Crystal & Space group & Method & Plasma frequency [eV] & Rms Fermi velocity [×10⁵ m/s] & Resistivity times mean free path [×10⁻¹⁶ Ω m²] & Lowest plasma frequency [eV] & Highest plasma frequency [eV] & Resistivity times mean free path along best axis [×10⁻¹⁶ Ω m²] \\
\hline
MnNi3 & Pmmn, #59 & r2SCAN & 5.16 & 3.98 & 9.86 & 4.99 & 5.37 & 8.93 \\